Simulation summary

[PBEsol+SOC] WMoIrCo in Pmmm, on the lattice of WMoIrPt: density of states within about 0.2 eV of the Fermi level = 0.729 states/eV per atom, largest spin moment on one atom = 0.001 μB
[DFT-r2SCAN] HfTiSi in I4/mmm: density of states within about 0.2 eV of the Fermi level = 0.827 states/eV per atom, Drude plasma energy (in the basal plane) = 4.191 eV, resistivity times mean free path, ρλ (mean over directions) = 10.99 10⁻¹⁶ Ω m², resistivity times mean free path, ρλ (in the basal plane) = 10.29 10⁻¹⁶ Ω m², resistivity times mean free path, ρλ (along c) = 12.73 10⁻¹⁶ Ω m²
[AM05] Sn3Si6C in Imm2, +2% biaxial strain in the (001) plane: density of states within about 0.2 eV of the Fermi level = 0.147 states/eV per atom
[WC] InNi2Si2 in I4/mmm: density of states within about 0.2 eV of the Fermi level = 0.477 states/eV per atom
[AM05] Ti3Mo5 in C2: density of states within about 0.2 eV of the Fermi level = 0.934 states/eV per atom
[HSEsol+SOC] CaYB4 in P6/mmm, on the lattice of CaScB4: density of states within about 0.2 eV of the Fermi level = 0.176 states/eV per atom
[optB86b-vdW] ZrNi2P2 in I4/mmm: density of states within about 0.2 eV of the Fermi level = 0.406 states/eV per atom
[GAM] Sn3InO in Pm-3m: density of states within about 0.2 eV of the Fermi level = 0.397 states/eV per atom
[DFT-r2SCAN] Pt2AuZn in Pmm2: density of states within about 0.2 eV of the Fermi level = 0.380 states/eV per atom, mean Fermi velocity = 6.871 10⁵ m/s, Drude plasma energy (mean over directions) = 5.945 eV, resistivity times mean free path, ρλ (mean over directions) = 11.13 10⁻¹⁶ Ω m²
[r²SCAN+rVV10] Ir2RhNi in I-4m2: density of states within about 0.2 eV of the Fermi level = 1.148 states/eV per atom, mean Fermi velocity = 3.763 10⁵ m/s
[OFR2] WMo2Ni in I4/mmm: density of states within about 0.2 eV of the Fermi level = 0.886 states/eV per atom, mean Fermi velocity = 3.977 10⁵ m/s
[DFT-r2SCAN] SrZn2GaSi in I4mm, +2.4% uniaxial strain along [100], other dimensions held: density of states within about 0.2 eV of the Fermi level = 0.243 states/eV per atom, energy relative to the unstrained cell = 4.067 meV/atom, uniaxial stress, positive in tension = 2.797 GPa
[r²SCAN+D3(BJ)] HfTa2N in P4/nmm: density of states within about 0.2 eV of the Fermi level = 0.611 states/eV per atom
[DFT-r2SCAN] RhNi2Zn3 in P4/mmm: density of states within about 0.2 eV of the Fermi level = 0.331 states/eV per atom
[SG4] NiAs-type PtSn, +1.5% biaxial strain in the (0001) plane: density of states within about 0.2 eV of the Fermi level = 0.370 states/eV per atom, mean Fermi velocity = 9.832 10⁵ m/s, energy relative to the unstrained cell = 7.807 meV/atom, mean in-plane stress, positive in tension = 3.920 GPa
[DFT-r2SCAN] zinc-blende nickel mononitride, on the lattice of MnN: density of states within about 0.2 eV of the Fermi level = 0.837 states/eV per atom, mean Fermi velocity = 5.230 10⁵ m/s, largest spin moment on one atom = 0.004 μB
[vdW-DF-cx] vanadium aluminum carbide MAX phase, -0.5% biaxial strain in the (10-10) plane: density of states within about 0.2 eV of the Fermi level = 0.557 states/eV per atom, energy relative to the unstrained cell = 0.802 meV/atom, mean in-plane stress, positive in tension = -2.023 GPa
[DFT-HSE06] CaMgSi in P63mc: density of states within about 0.2 eV of the Fermi level = 0.043 states/eV per atom
[HSEsol] α-hafnium, +1% biaxial strain in the (10-10) plane, other dimensions held: density of states within about 0.2 eV of the Fermi level = 0.499 states/eV per atom, mean Fermi velocity = 5.430 10⁵ m/s, energy relative to the unstrained cell = 3.423 meV/atom, mean in-plane stress, positive in tension = 2.505 GPa
[DFT-HSE06] Pd2CuAl in Cmmm: density of states within about 0.2 eV of the Fermi level = 0.217 states/eV per atom, mean Fermi velocity = 10.04 10⁵ m/s
[DFT (LDA)] TiNbRu in I4mm: density of states within about 0.2 eV of the Fermi level = 0.423 states/eV per atom, mean Fermi velocity = 5.609 10⁵ m/s
[DFT-HSE06] Ag3Zn2Al in Cmmm: density of states within about 0.2 eV of the Fermi level = 0.166 states/eV per atom
[r²SCAN+SOC] inverse Heusler Fe2CoSi in F-43m: density of states within about 0.2 eV of the Fermi level = 0.521 states/eV per atom, largest spin moment on one atom = 2.782 μB, largest orbital moment on one atom, in size = 0.036 μB
[DFT-PBEsol] Zr2NbAu in P4/mmm: density of states within about 0.2 eV of the Fermi level = 1.007 states/eV per atom, mean Fermi velocity = 3.689 10⁵ m/s, shear modulus (Hill average) = 40.65 GPa, Young's modulus (Hill average) = 111.2 GPa, elastic constant C11 = 175.2 GPa, elastic constant C12 = 140.1 GPa